DFT results

N adatom on Mo(110) precovered with 1.7 C₆H₆ per nm², cell cross-section 1.75 nm^2 | RPBE//rev-vdW-DF2 (remark: the same calculation in rev-vdW-DF2 missed its lab check on clean surfaces; the clean surface's cell may differ in width) | E_ads − E_ads(clean surface), positive if weaker 0.05 eV
RuOF₄ on the (0001) surface of ruthenium precovered with 15.7 zinc atoms per nm², cell cross-section 1.02 nm^2 | r2SCAN+rVV10//rev-vdW-DF2 (remark: the same calculation in rev-vdW-DF2 missed its lab check on clean surfaces; an adsorbed state may be short-lived; it binds differently on the clean surface) | E_ads − E_ads(clean surface), positive if weaker 1.68 eV